## the (107)[010] symmetric tilt grain boundary in C11b WSi2
LAK + Landauer transport results
remark: the same calculation in r2SCAN missed its lab check on pure metals' clean boundaries; sensitive to the cell, as the crystal has few channels
resistance–area product (RA): 10.4 fΩ m²
mean electron reflectivity: 59.4 %
Landauer G/A: 0.05736 ×10¹⁵ S/m²